Task: estimate the DD-r²SCAN result for a missing N atom complexed with Ge on the Al site (v_{N}–Ge_{Al}) in wurtzite aluminum nitride (net spin 1 μB at charge -1 and 0 μB at charge -2, in a metastable form at charge -1) (remark: one charge is never the lowest (negative U); a lower electronic state was found; such values missed their lab check).
Answer: vertical emission energy if radiative (electron capture at charge -1) 0.90 eV, vertical photoionization energy (electron release from charge -2) 2.96 eV, vertical emission energy if radiative (hole capture at charge -2) 3.69 eV and vertical photoionization energy (hole release from charge -1) 5.75 eV

Task: estimate the DD-r²SCAN result for N on the O site (N_{O}) in baddeleyite (zirconium oxide) (on the O site with 3 Zr neighbours at a mean 2.09 Å, net spin 0 μB at charge +3 and 1 μB at charge +2, in a metastable form at charge +2) (remark: one charge is never the lowest (negative U); the spin is unsure; a lower electronic state was found; such values missed their lab check).
Answer: vertical emission energy if radiative (electron capture at charge +3) 0.40 eV